First-principles data

Within r2SCAN+rVV10, strontium substituting for scandium (SrSc) (site 1 of 2) in AlSc4YN6 in #12 (sublattice concentration 1/16) is found to have a calculated largest eigenvalue gap in the neighborhood of the Fermi level of 0.805 eV and a calculated energy gap between occupied and unoccupied states of 0.000 eV.
Ta3C2 in #167 was studied in r²SCAN, where its a equals 5.456 Å, its lattice parameter c equals 14.94 Å, its ρ equals 14.67 g/cm^3, its average nearest-neighbour interatomic distance equals 2.164 Å and its shortest nearest-neighbor distance equals 2.164 Å.
The (100) surface of Zr2VN2 in C2/m (9.0 Å film) was studied in GGA-PBEsol (remark: doubtful: differences from other cells or methods may come from unequal k-meshes, smearings or other settings), where its largest on-site spin moment equals 0.935 Bohr magnetons.
Within r²SCAN, the (100) surface of LuVO3 in Pnma (11.1 Å film) is found to have a magnetization M of 0.4 μB per atom.
Within GGA-PBEsol, a neutral nickel monovacancy (VNi) (site 1 of 3) in Ni5Rh2Cr in #55 (supercell of 32 atoms) (remark: doubtful: the cells may be in different spin or electronic states, so their differences needn't come from the stated change) is found to have a total magnetic moment per cell of 2.579 Bohr magnetons.
Within r²SCAN, Fe substituting for Co in LaCoPdSb2 in Cmme (1 in 6) is found to have an a of 6.440 Å, a b of 6.458 Å, a lattice parameter c of 10.13 Å, a doped-site bond distance d_avg, averaged over the 5 nearest neighbours of 2.522 Å and a ΔV/V (per-atom volumes) of 0.126 %.
Within GGA-PBEsol, the (11-20) surface of NaCu4S4 in P-3m1 (3.8 Å film) is found to have a work function φ of 4.2 eV.
Within DD-RSH-CAM, Ga4Cu2P2Se3S in #5 is found to have a calculated band-gap energy of 1.6 eV.